1. substrate-free 1L 2H-MoS2 with one Y adatom: r²SCAN+rVV10 + spin-orbit coupling (remark: the same atoms are lower as another defect; such values missed their lab check) (+1/0) defect level above the top of the valence band 1.15 eV, (+1/0) defect level below the bottom of the conduction band 0.58 eV, ε(+1/0) vs. vacuum -4.97 eV, (0/−1) defect level above the top of the valence band 1.99 eV, (0/−1) defect level below the bottom of the conduction band -0.26 eV, ε(0/-1) vs. vacuum -4.14 eV
2. hydrogen loss from adsorbed PH3 (PH3* → PH2* + H*) on the Ni/Si-terminated NiSi(010) slab with bulk axes b < a < c: r²SCAN+rVV10//rev-vdW-DF2 (remark: not checked against measurements) energy change of the surface reaction, each species adsorbed on its own -0.89 eV
3. silver (Fm-3m), (111) intrinsic stacking fault, short-period supercell: RPBE on r²SCAN geometries (remark: the same calculation in r2SCAN missed its lab check on alloys) fault energy per unit area 10.4 mJ/m²
4. gas-phase reaction [Sc(nPr)3]2 → 2 Sc(nPr)3: ωB97M(2)//PBE0-D3(BJ) (remark: not checked against measurements) enthalpy of dissociation at 298 K 195.1 kJ/mol
5. gaseous Ge(CH2SiMe3)Cl3, name: trichloro(trimethylsilylmethyl)germane: ωB97X-D3(BJ) Hirshfeld atomic charge of Ge 0.43 e, Hirshfeld charge on the trimethylsilylmethyl ligand -0.01 e, partial charge per Cl atom (Hirshfeld) -0.14 e
6. amorphous HfO2 with 6.7 OH per nm², reaction O-H* + HfCp(NMe2)3 → O-Hf(C5H5)(NMe2)2* + HNMe2 (HfCp(NMe2)3 = (cyclopentadienyl)tris(dimethylamido)hafnium) at a full inhibitor layer of butanoic acid (bound by nPrCOOH + OH* → C4H7O2* + H2O; 5.0 per nm²), less one molecule per cell,, 1.19 nm² cell: ωB97M-V//r²SCAN+rVV10 (remark: not checked against measurements; a surface atom is drawn up, over an unknown barrier; one patch of a glass that a learned potential made) energy of the adsorbed products relative to the separated reactants -0.33 eV, E(separated products) − E(separated reactants) -0.16 eV
7. rutile-phase TiO2, (101) film commensurately strained to RuO2, P21/c symmetry, axes in the ideal rutile setting, single-domain response at constant strain and 0 K: r²SCAN+rVV10 with PBEsol's Born charges and ε∞ (remark: this method missed its lab check; functionals disagree over twofold along one direction; undoped rutile TiO2 comes out much too soft) average static permittivity ⟨ε_s⟩ 224, static dielectric constant perpendicular to the film 318, zero-frequency relative permittivity along a 233, static dielectric constant along b 154, c-axis static κ 286
8. gaseous CoH(CO)4, name: tetracarbonylhydridocobalt: PBE0-D3(BJ)//ωB97X-D3(BJ) (remark: not checked against measurements) vertical detachment energy of the rearranged anion 2.43 eV
9. disilicon dinitride oxide (Cmc2_1), substitutional zinc on the silicon site (Zn_Si), charge -2, atom: Si with 1 O at 1.56 Å and 3 N at 1.75 Å, 3.1 Å from the defect: HSE06 ΔSCF on r²SCAN geometries (remark: such values missed their lab check; the frozen core may make Si's shifts 10 to 20% too large) binding-energy shift of the Si 2p photoemission peak from its position in the defect-free material -1.98 eV
10. TiN(001)/m-ZrO2(010)/TiN(001) stack with 5.5 excess O nm⁻² and an interstitial H, d = 2.0 Å from the electrode's outermost plane, interface 1, 9.2×10¹³ cm^-2: HSE06 hybrid DFT (remark: one site in one model) defect-to-electrode electron transfer (Bader charge analysis) 0.39, Bader charge of the H atom 0.60 e
11. bare NiAl(110), C atom (bonded to 3 H and N; one of 8 alike) of intact adsorbed Sn(NMe2)4, coverage 1.08 per nm²: r²SCAN+rVV10 (remark: partly dissociated, with a bond stretched by over 18%) smallest bonded C–H distance 1.09 Å, longest C-H bond distance 1.10 Å, bonded C–N distance 1.47 Å, vertical offset Δz from the highest non-H atom of the pre-adsorption surface 2.7 Å
12. IrAl (Pm-3m), substitutional fluorine on the iridium site (F_Ir): r²SCAN + defect scattering theory (remark: not checked against measurements; may not be converged with the cell's size; spin-orbit coupling would change it) dilute-limit defect resistivity per at.% 24.6 μΩ cm per at.%
13. MgCp2 adsorbed on fluorinated monoclinic ZrO2(-111), with 18.0 F per nm², undissociated, 0.75 molecules/nm²: r²SCAN+rVV10 (remark: partly dissociated, with a bond stretched by over 18%; the surface is metastable, as it has a lower form; a bond of the surface opens) net QTAIM charge of the adsorbate 0.42 e, E_vac(after adsorption) − E_vac(before adsorption) -0.20 eV
14. amorphous Si3N4 with 4.3 NH2 and 4.3 NH per nm², reaction [C2H3O2]* + HfCp2Me2 → Me* + [C2H3O2]Hf(C5H5)2Me (HfCp2Me2 = bis(cyclopentadienyl)dimethylhafnium) at a full inhibitor layer of acetic acid (bound by AcOH + NH2* → C2H3O2* + NH3; 4.3 per nm²), less one molecule per cell,, 1.16 nm² cell, gas at 10 Pa: transition-state theory on r²SCAN+rVV10 (remark: not checked against measurements; its edge-sharing tetrahedra may be unusually reactive; one patch of a glass that a learned potential made; the slab has a lower form; with estimated vibrations) log10 of net reaction events per site per second at 150 °C, disregarding competing reactions -19.3, log10 of net reaction events per site per second at 250 °C, disregarding competing reactions -16.3, log10 of net reaction events per site per second at 350 °C, disregarding competing reactions -14.2
15. sapphire (alumina), substitutional arsenic on the aluminum site (As_Al), uncharged defects, mean over crystal directions: HSE06 (partly with r²SCAN force constants) + T-matrix and Boltzmann transport (remark: the same calculation in r2SCAN missed its lab check) lattice thermal conductivity (LTC) with 1 × 10^17 defects/cm^3 at room temperature 37.3 W/m-K, phonon thermal conductivity at room temperature and a defect density of 1 × 10¹⁸ cm⁻³ 37.1 W/m-K, κ_L at room temperature with 1 × 10¹⁹ defects/cm³ 35.7 W/m-K, lattice contribution to the thermal conductivity at room temperature with 1 × 10²⁰ defects per cm³ 28.0 W/m-K, κ_L at room temperature with 1 × 10²¹ defects/cm³ 14.6 W/m-K
16. the aqueous cleavage of the P-O bond of PO(OH)2-OPO(OH)2 (a cluster model of phosphosilicate glass) by acid hydrolysis with H3O⁺, 3 further explicit waters, etchant at 1 mol/L, associative path: ωB97M-V/SMD//B3LYP-D4 (remark: this method missed its lab check; probably too high, as the hydronium must stay beside the bond) gas-phase electronic component of the free-energy barrier at 25 °C 33.0 kJ/mol, continuum solvation contribution to ΔG‡ at 25 °C 63.3 kJ/mol, ZPE part of the Gibbs barrier (25 °C) -13.1 kJ/mol, thermal enthalpy component of the free energy barrier at 25 °C 0.7 kJ/mol, entropic contribution (−TΔS‡) to the Gibbs free energy of activation at 25 °C -1.6 kJ/mol
17. isolated N atom on free-standing pristine single-layer 1H-MoS2: r²SCAN+rVV10 (remark: not checked against measurements) further energy gain over its best ordinary site (at a site where it displaces an atom of the sheet, at coarser settings) 1.50 eV
18. breakup of the free AlCl2(NC4H8)⁻ ion into separated AlCl2 and NC4H8⁻ fragments, ligand: pyrrolidino: ωB97M-V//ωB97X-D3(BJ) (remark: not checked against measurements) reaction energy for dissociation at 0 K 4.11 eV
19. wurtzite GaN with Zn on 8.33% of the cation sites and Zr on 8.33% of the cation sites, (0001) film at -2% biaxial strain, one quasi-random Ga40Zn4Zr4N48 cell: r²SCAN+rVV10 (remark: not checked against measurements) static relative permittivity ε_r normal to c at constant strain 9.98, clamped static relative permittivity along the c axis 12.13
20. In-Ga-Zn oxide (amorphous, 1:2:1 metal atomic ratio), O atom (bonded to 1 In and 2 Ga; 2.51 Å from the defect) at an O vacancy holding one H (charge +1; as H on metal; the missing O was bonded to 1 In, 1 Ga and 1 Zn; nearest metals Ga at 1.8 Å, In at 2.1 Å, Zn at 2.5 Å, Ga at 2.8 Å and Zn at 3.4 Å): LAK on r²SCAN geometries (remark: such values missed their lab check; a learned potential made the glass) electric quadrupole coupling constant C_Q of the O-17 nucleus 4.32 MHz
21. α-quartz silica (P3_221), substitutional platinum on the silicon site (Pt_Si), charge +1, spin 1/2, about C2 symmetry, nucleus: O with 1 Si at 1.68 Å and 1 Pt at 1.88 Å, 1.88 Å from the atom with the most spin, mean of 2 alike: HSE06 hybrid DFT (remark: the ground state is unsure) l = 1 component of the spin population in the atom's PAW sphere 0.177 electrons
22. isolated slab with 3 metal-atom layers built from bulk ferroelectric Pca21 Hf0.5Zr0.5O2 in the (100) orientation, bulk P ∥ c, alternating Hf/Zr planes, unpassivated, faces labeled by P as cut: r²SCAN+rVV10 (remark: not checked against measurements; the film left that phase as it relaxed, and what it became depends on the search) interlayer spacing between cation layers 1 and 2 (numbered from the positively polarized surface) 2.688 Å, interlayer spacing between cation layers 2 and 3 (numbered from the positively polarized surface) 2.699 Å
23. the reaction Si3H8* + Cl* → SiH3SiH2SiH2* + HCl* on Si-terminated ZrSi2(021) (axes c < a < b): harmonic transition-state theory on rev-vdW-DF2 (remark: this method missed its lab check on barriers; probably too high; only an estimate, as no saddle converged; further bonds break past the saddle) log10 of the reverse rate coefficient in s⁻¹ per surface site at 300 °C, for unit coverages of the reacting species 12.2
24. adlayer of iPr-amd on Ni-terminated δ-Ni2Si(100) (axes b < a < c), 1.57 nm² cell, iPr-amd: N,N'-diisopropylacetamidinate: r²SCAN+rVV10//rev-vdW-DF2 (remark: not checked against measurements) Ē_f per adsorbate (θ = 0.6 nm⁻², zero of energy: CH4(g), NH3(g), H2(g)) 5.69 eV, Ē_f per adsorbate (θ = 1.3 nm⁻², zero of energy: CH4(g), NH3(g), H2(g)) 5.71 eV, Ē_f per adsorbate (θ = 1.9 nm⁻², zero of energy: CH4(g), NH3(g), H2(g)) 6.05 eV